Simulation summary

- LaZr3N4 (P63/mmc): r²SCAN interband part of Im ε(ω) at a photon energy of 3 eV 2.5, interband part of Im ε(ω) at a photon energy of 5 eV 6.2
- HfZr2Cu4Si4 (#71): r²SCAN interband part of Im ε(ω) at a photon energy of 0.5 eV 47, interband part of Im ε(ω) at a photon energy of 0.75 eV 22, interband part of Im ε(ω) at a photon energy of 1 eV 22, interband part of Im ε(ω) at a photon energy of 1.25 eV 19, interband part of Im ε(ω) at a photon energy of 1.5 eV 17, interband part of Im ε(ω) at a photon energy of 2 eV 20